DFT results

amorphous ternary oxide containing indium and zinc in a mole ratio of 1 to 2, Zn atom (bonded to 4 O; 3.11 Å from the defect) at interstitial H (charge -1; as H on metal; nearest metals In at 1.9 Å, In at 2.0 Å, Zn at 2.8 Å, In at 2.9 Å and Zn at 3.1 Å) by HSE06 on r2SCAN geometries (remark: such values missed their lab check; a learned potential made the glass; usually not the lowest form at this charge) => C_Q (e²qQ/h) of ⁶⁷Zn 20.8 MHz
amorphous ternary oxide containing gallium and zinc in a mole ratio of 1 to 2, Zn atom (bonded to 5 O at 1.94 to 2.19 Å), pristine, quenched model 3 by LAK on r2SCAN geometries (remark: such values missed their lab check; a learned potential made the glass) => C_Q (e²qQ/h) of ⁶⁷Zn 25.5 MHz
a-In–Ga–Zn–O with cation ratio In:Ga:Zn = 1:1:4, Zn atom (bonded to 4 O at 1.93 to 2.02 Å), pristine, quenched model 6 by r2SCAN with semicore states (remark: such values missed their lab check; a learned potential made the glass) => C_Q (e²qQ/h) of ⁶⁷Zn 12.5 MHz
amorphous ternary oxide containing gallium and zinc in a mole ratio of 2 to 1, Zn atom (bonded to 5 O at 1.94 to 2.50 Å), pristine, quenched model 5 by r2SCAN with semicore states (remark: such values missed their lab check; a learned potential made the glass) => C_Q (e²qQ/h) of ⁶⁷Zn 27.3 MHz
a-In–Ga–Zn–O with cation ratio In:Ga:Zn = 1:2:1, Zn atom (neighbours O at 1.99, 1.99, 2.01 and 2.08 Å; nearest metal Ga at 2.80 Å; 2.92 Å from the defect) at interstitial H (charge +1; as a hydroxyl; nearest metals Ga at 2.5 Å, Ga at 2.5 Å, Zn at 2.9 Å, In at 3.0 Å and In at 4.0 Å) by r2SCAN (remark: such values missed their lab check; a learned potential made the glass; includes a lasting rearrangement of the glass; the sign means little, as η is near 1) => C_Q (e²qQ/h) of ⁶⁷Zn -19.4 MHz, asymmetry parameter of the nuclear quadrupole interaction 0.95
amorphous ternary oxide containing gallium and zinc in a mole ratio of 1 to 5, Zn atom (bonded to 4 O; 3.98 Å from the defect) at an O vacancy (charge 0; the missing O was bonded to 5 Zn; nearest metals Zn at 1.9 Å, Zn at 2.0 Å, Zn at 2.1 Å, Zn at 2.4 Å and Zn at 2.6 Å) by LAK on r2SCAN geometries (remark: such values missed their lab check; a learned potential made the glass; the sign means little, as η is near 1) => C_Q (e²qQ/h) of ⁶⁷Zn 24.6 MHz
amorphous ternary oxide containing indium and zinc in a mole ratio of 1 to 3, Zn atom (bonded to 4 O; 3.10 Å from the defect) at an O vacancy (charge +2; the missing O was bonded to 1 In and 3 Zn; nearest metals Zn at 2.2 Å, Zn at 2.4 Å, Zn at 2.4 Å, In at 2.6 Å and Zn at 3.1 Å) by LAK on r2SCAN geometries (remark: such values missed their lab check; a learned potential made the glass; the sign means little, as η is near 1) => C_Q (e²qQ/h) of ⁶⁷Zn 20.7 MHz
amorphous In-Zn oxide (In:Zn = 1:5), Zn atom (bonded to 5 O; 3.87 Å from the defect) at an O vacancy (charge 0; the missing O was bonded to 4 Zn; nearest metals Zn at 1.6 Å, Zn at 1.7 Å, Zn at 1.8 Å, Zn at 2.0 Å and Zn at 3.4 Å) by LAK on r2SCAN geometries (remark: such values missed their lab check; a learned potential made the glass) => C_Q (e²qQ/h) of ⁶⁷Zn 12.0 MHz
a-In–Ga–Zn–O with cation ratio In:Ga:Zn = 2:1:3, Zn atom (bonded to 4 O; 3.53 Å from the defect) (the higher in coupling of 2 such) at an O vacancy (charge 0; the missing O was bonded to 3 In; nearest metals In at 1.9 Å, In at 2.0 Å, In at 2.6 Å, Ga at 2.7 Å and Ga at 3.2 Å) by r2SCAN (remark: such values missed their lab check; a learned potential made the glass; the sign means little, as η is near 1) => C_Q (e²qQ/h) of ⁶⁷Zn 25.6 MHz, asymmetry parameter of the nuclear quadrupole interaction 0.94
amorphous ternary oxide containing gallium and zinc in a mole ratio of 1 to 1, Zn atom (bonded to 4 O at 1.92 to 2.08 Å), pristine, quenched model 6 by LAK on r2SCAN geometries (remark: such values missed their lab check; a learned potential made the glass) => C_Q (e²qQ/h) of ⁶⁷Zn -15.5 MHz
amorphous ternary oxide containing indium and zinc in a mole ratio of 2 to 1, Zn atom (bonded to 4 O; 3.92 Å from the defect) at interstitial H (charge -1; as a hydroxyl; nearest metals Zn at 2.3 Å, Zn at 2.4 Å, Zn at 2.7 Å, In at 2.7 Å and In at 3.0 Å) by r2SCAN (remark: such values missed their lab check; a learned potential made the glass; it may ionize in a larger cell; metals trap two of the electrons, and in HSE06 such forms are almost never as stable as charge +1) => C_Q (e²qQ/h) of ⁶⁷Zn -15.8 MHz, asymmetry parameter of the nuclear quadrupole interaction 0.83
a-In–Ga–Zn–O with cation ratio In:Ga:Zn = 5:1:3, Zn atom (bonded to 4 O; 3.83 Å from the defect) at an O vacancy with one H 3.8 Å away (charge -1; as H on metal; the missing O was bonded to 1 Ga and 2 Zn; the metals nearest to the vacant site are In at 1.6 Å, In at 1.8 Å, Zn at 1.9 Å, Zn at 3.5 Å and In at 3.6 Å) by r2SCAN (remark: such values missed their lab check; a learned potential made the glass; it may ionize in a larger cell; metals trap two of the electrons, and in HSE06 such forms are almost never as stable as charge +1; the sign means little, as η is near 1) => C_Q (e²qQ/h) of ⁶⁷Zn 17.7 MHz, asymmetry parameter of the nuclear quadrupole interaction 0.98